| Formula | Symmetry | System | Method | Remark | Result |
|---|---|---|---|---|---|
| non-crystalline SiBCN with 8 atom % H (represented by Si$_{28}$B$_{24}$N$_{54}$C$_8$H$_{10}$) | - | reaction Si-N + HF → Si-F + H-N of one molecule with one Si-N bond, single site selected for low E$_{TS}$, d(Si–N) = 1.8 Å, attacked Si bonded to 3 N + 1 C, leaving N to 3 Si, ∠Si–N–Si = 100° and 107° from this bond | r2SCAN on r2SCAN+rVV10 geometries | the same calculation in r2SCAN+rVV10 missed its lab check on reaction energies; the glass is a bond-switching model; this glass's gap and easiest reactions may be those of defects; the attacked bond doesn't fully break | reaction energy (from the free gas and the empty glass, negative if favourable) -0.84 eV |
| gas-phase dissociative electron attachment e⁻ + Co(C2Me2)(CO)(NO) → Co(C2Me2)(CO)⁻ + NO | - | C2Me2: 2-butyne | B2GP-PLYP-D3(BJ)//ωB97X-D3(BJ) | not checked against measurements; a ground state's spin is unsure; spin-contaminated | thermochemical threshold energy at 0 K 1.91 eV |
| cubic Nb | Im$\bar{3}$m | shear plane (123), shear direction [$\bar{1}$$\bar{1}$1], remaining stresses zero | r2SCAN | the structure may change to another form before the highest stress | strain normal to the plane (at 17.5% shear strain) -0.5 %; strain normal to the plane (at 21% shear strain) 0.2 %; strain normal to the plane (at 22.8% shear strain) 0.5 %; strain normal to the plane (at 24.5% shear strain) 0.8 % |
| CH$_3$NC(CH$_3$)NCH(a) → CH$_3$CNCH$_3$(a) + HCN(a) on the ruthenium (10$\bar{1}$1) surface | - | - | harmonic transition-state theory on r2SCAN+rVV10//rev-vdW-DF2 | the same calculation in rev-vdW-DF2 missed its lab check on barriers | log10 of the forward rate constant in s⁻¹ (200 °C) 7.1; log10 of the forward rate constant in s⁻¹ (300 °C) 8.1; log10 of the forward rate constant in s⁻¹ (400 °C) 8.7; log10 of the backward rate constant in s⁻¹ (300 °C, per site at unit coverages) 2.8 |
| amorphous SiO$_2$ surface with an OH density of 4.1 nm⁻² | - | reaction C11H19O2* + H2 → Hthd + H* at a full inhibitor layer of 2,2,6,6-tetramethyl-3,5-heptanedione (enol) (bound by Hthd + OH* → C11H19O2* + H2O; 1.4 per nm²), 1.45 nm² supercell, gas pressure 10 Pa | transition-state theory on ωB97M-V//r2SCAN+rVV10 | r2SCAN+rVV10 missed its lab check on layers' densities and losses; one patch of a glass that a learned potential made; the loss may only thin the layer; the reference surface relaxed to a lower form; the slab has a lower form | log10 of the net rate per site in s⁻¹, ignoring competing reactions (150 °C) -22.9; log10 of the net rate per site in s⁻¹, ignoring competing reactions (250 °C) -18.0; log10 of the net rate per site in s⁻¹, ignoring competing reactions (350 °C) -14.8; log10 of the net rate per site in s⁻¹, ignoring competing reactions (450 °C) -12.4 |
| reaction of RuCl2(CO)3 with SiH4 to form Ru(SiH3)Cl(CO)3 and HCl in the gas phase | - | - | ωB97X-D3(BJ) | - | reaction entropy at 298 K and 1 bar 5.8 J/(mol K); zero-point contribution to the reaction enthalpy -1.2 kJ/mol |
| 5-layer stack of MoS2 in AbA BcB CbC BcB AbA stacking | - | atomic planes listed from the bottom, A/B/C for anions and a/b/c for cations | r2SCAN+rVV10 | not checked against measurements | valence band maximum relative to the vacuum above (at Γ) -5.479 eV; share of the valence band maximum on layer 1 from the bottom 5 %; share of the valence band maximum on layer 2 from the bottom 26 %; share of the valence band maximum on layer 3 from the bottom 38 %; share of the valence band maximum on layer 4 from the bottom 26 %; share of the valence band maximum on layer 5 from the bottom 5 % |
| fluorine-passivated α-Al$_2$O$_3$(0001) with 10.2 fluorine atoms per nm² | - | reaction AlH* + 2 F* → Al vacancy + AlHF2(g) at a top Al atom (originally bonded to 3 F and 3 O), rebuilt surface, 1.37 nm² simulation cell | HSE06-D3(BJ)//r2SCAN+rVV10 | not checked against measurements; a state may be metastable; the starting site has a lower form; the surface has many rebuilt forms, and lower ones may exist | desorption energy of the etch product 4.34 eV |
| decomposition of adsorbed SiH$_3$Cl to adsorbed SiH$_2$Cl and adsorbed H on silicon-terminated C54 TiSi$_2$(111) with 10.3 preadsorbed chlorine atoms per square nanometer | - | in-plane cell area 1.36 nm² | r2SCAN+rVV10//rev-vdW-DF2 | the same calculation in rev-vdW-DF2 missed its lab check on clean surfaces' barriers; the surface itself rearranges; the layer rearranges into a lower form than its reference; an adsorbed state may be short-lived; the layer has a lower arrangement that the search missed; counts from the reactant's rearranged layer; the top may be too high, as its layer is in a higher form than the reactant's; may include a further rebuilding of the surface | reverse activation barrier from the separately adsorbed products 1.78 eV |
| reaction TiI* + H* → Ti* + HI* on Al-terminated γ-TiAl(110) | - | - | rev-vdW-DF2 | this method missed its lab check; no saddle was found on the path; the top lies below the separated reactants or products | energy of the proposed path's top above the separately adsorbed reactants 2.53 eV |
| CHC(ads) on CH$_3$C-precovered Rh(111) with a CH$_3$C areal density of 4.0 × 10^14 cm⁻² | - | in-plane cell area 1.01 nm² | rev-vdW-DF2 | - | net Bader charge on the adsorbate -0.56 e; work function change on adsorption -0.09 eV; highest harmonic wavenumber of the adsorbate 3054 cm-1 |
| SiO on the (321) surface of molybdenum | - | - | rev-vdW-DF2 | this method missed its lab check on binding energies | harmonic free energy of adsorption at 10 Pa (200 °C) -3.24 eV; harmonic free energy of adsorption at 10 Pa (300 °C) -2.98 eV; harmonic free energy of adsorption at 10 Pa (400 °C) -2.74 eV |